DFT results

Within r²SCAN, Al5CuSe8 (C2) (evaluated at temperature T = 300 K) is found to have a phonon frequency below which 50% of the heat is carried for a grain size of 100 nm of 48 cm-1 and a phonon frequency below which 90% of the heat is carried for a grain size of 100 nm of 113 cm-1.